compound & symmetry & case & functional & remark & result \\
\hline
gas-phase DEA reaction HC3N + e⁻ → NCCC + H⁻ & - & parent molecule: cyanoacetylene & CCSD(T)//ωB97X-D3(BJ) & not checked against measurements & E_th (thermochemical, 0 K) 5.08 eV \\
Si/Ti-terminated (131) surface of C54-type TiSi2 with an adsorbed CH3CH(CH3)O layer (lattice constants a < b < c) & - & 1.11 nm² of surface per periodic cell & optB88-vdW//rev-vdW-DF2 & not checked against measurements & mean energy of formation per adspecies at a surface density of 0.9 nm⁻², relative to CH4(g), H2O(g) and H2(g) 0.01 eV; mean energy of formation per adspecies at a surface density of 1.8 nm⁻², relative to CH4(g), H2O(g) and H2(g) -0.04 eV; mean energy of formation per adspecies at a surface density of 2.7 nm⁻², relative to CH4(g), H2O(g) and H2(g) -0.08 eV; mean energy of formation per adspecies at a surface density of 3.6 nm⁻², relative to CH4(g), H2O(g) and H2(g) 0.11 eV; mean energy of formation per adspecies at a surface density of 4.5 nm⁻², relative to CH4(g), H2O(g) and H2(g) 0.31 eV; mean energy of formation per adspecies at a surface density of 5.4 nm⁻², relative to CH4(g), H2O(g) and H2(g) 0.63 eV \\
atomic F adsorbed on a free monolayer of MoS2, with one top S in 16 missing & - & θ = 0.72 nm⁻² & r2SCAN+rVV10 & not checked against measurements & adsorbate binding energy E_b (more negative = stronger binding) -4.50 eV; adsorption energy relative to ½ F2 -3.64 eV \\
bare monoclinic HfO2(-111) & - & surface Hf atom (bonded to 7 O; 1.4 Å below the surface's top heavy atom; one of 3 alike) & r2SCAN+rVV10 & - & shortest Hf-O bond distance 1.97 Å; maximum Hf–O bond length 2.34 Å \\
amorphous 10:1:1 indium-gallium-zinc oxide & - & O atom (bonded to 2 In and 1 Ga; 2.36 Å from the defect) at an O vacancy holding one H (charge +1; as H on metal; the missing O was bonded to 2 In, 1 Ga and 1 Zn; nearest metals In at 2.1 Å, Zn at 2.2 Å, In at 2.2 Å, Ga at 2.4 Å and In at 3.6 Å) & DFT-r2SCAN & not checked against measurements; a learned potential made the glass; without the cell's charged background, about 0.2 eV higher per unit of positive charge; with the core hole its sign may differ & O 1s binding energy shift in the initial-state approximation, relative to the O mean in the pristine film 0.17 eV; initial-state ΔBE(O 1s) vs. the same atom without the defect 0.53 eV \\
gaseous MoOCl & - & name: chlorooxomolybdenum & CCSD(T)//ωB97X-D3(BJ) & not checked against measurements; a ground state's spin is unsure & adiabatic electron affinity 1.51 eV; VDE of the anion 1.51 eV \\
amorphous indium gallium oxide with an atomic In:Ga ratio of 1:2 & - & 24 In atoms, defect-free quenched configuration #2 & DFT-r2SCAN & such values missed their lab check, which had only other elements; a learned potential made the glass & avg. ¹¹⁵In QCC magnitude (C_Q, all sites) 215 MHz; site-averaged magnitude of the ¹¹⁵In NMR quadrupolar coupling C_Q (14 sites with 5 O in the first coordination shell) 235 MHz; site-averaged magnitude of the ¹¹⁵In NMR quadrupolar coupling C_Q (10 sites with 6 O in the first coordination shell) 187 MHz \\
bimolecular gas-phase abstraction step Cl + In(CH3)3 → In(CH2)(CH3)2 + HCl & - & - & transition-state theory with Eckart tunneling on ωB97M-V//ωB97X-D3(BJ) & overstated, as the saddle lies below the reactants; the pair may be trapped as a complex & log10 k at 100 °C (high-pressure limit, k in cm³ molecule⁻¹ s⁻¹) -9.4; log10 k at 200 °C (high-pressure limit, k in cm³ molecule⁻¹ s⁻¹) -9.6; log10 k at 300 °C (high-pressure limit, k in cm³ molecule⁻¹ s⁻¹) -9.8; log10 k at 400 °C (high-pressure limit, k in cm³ molecule⁻¹ s⁻¹) -10.0 \\
amorphous In-Zn oxide (In:Zn = 1:3) & - & O atom (bonded to 1 In and 3 Zn; to 1 In and 4 Zn without the defect; 2.60 Å from the defect) at interstitial H (charge -1; as H on metal; nearest metals Zn at 1.6 Å, Zn at 1.7 Å, Zn at 2.6 Å, Zn at 2.6 Å and Zn at 2.8 Å) & HSE06 on r2SCAN geometries & such values missed their lab check; a learned potential made the glass; usually not the lowest form at this charge; includes a lasting rearrangement of the glass & C_Q(¹⁷O) 2.08 MHz \\
the reaction Mo(CO)6* → Mo(CO)5* + CO* on Mo(110) precovered with 11.4 O per nm² & - & 1.75 nm² cell & harmonic transition-state theory on RPBE//rev-vdW-DF2 & the layer rearranges into a higher form than its reference, and a lower one may exist; the layer has a lower arrangement that the search missed; may be too fast, as any rise to the separated fragments isn't counted; the reactant is unbound in this method, so this means little & 200 °C forward rate constant, log10(k/s⁻¹) 6.6; 300 °C forward rate constant, log10(k/s⁻¹) 7.6; 400 °C forward rate constant, log10(k/s⁻¹) 8.3 \\
aqueous reaction H8F2O5Si5 (SMILES F[Si]1(F)O[SiH2]O[SiH2]O[SiH2]O[SiH2]O1) + H3PO4 → SiF2(OP(O)(OH)2)(OSiH2OSiH2OSiH2OSiH2OH) & - & non-ionized species at 1 mol·L⁻¹ in pure water, solvent not modeled explicitly & LC-ωPBE-D3(BJ)/SMD//B3LYP-D4 & checked against only a few measurements & Gibbs free energy of reaction at 25 °C 34.7 kJ/mol \\
Cu & Fm-3m & Zr on Cu's site & DFT-PBEsol & this method missed its lab check & ΔE_f at a hydrostatic volume change ΔV/V_0 = -1.5% 180 meV; ΔE_f at a hydrostatic volume change ΔV/V_0 = +1.5% -172 meV; strain-induced change in formation energy, (111) biaxial strain of -2% 300 meV; strain-induced change in formation energy, (111) biaxial strain of +2% -299 meV; change in defect formation energy at -1% strain under uniaxial stress along [100] 17 meV; change in defect formation energy at +1% strain under uniaxial stress along [100] -24 meV \\